Calculated properties

| Formula | Symmetry | System | Theory | Remark | Result |
|---|---|---|---|---|---|
| ScTi5 | P-62m | on the lattice of ScHf5 | DFT-PBEsol | - | ρ$_0$ × λ (∥ c) 20.02 10⁻¹⁶ Ω m² |
| GeS$_2$ | I$\bar{4}$2d | +3% (001) biaxial strain | PET-OMat-S (machine-learned potential) | without LO-TO splitting | maximum zone-center phonon frequency (no LO-TO splitting) 383 cm⁻¹ |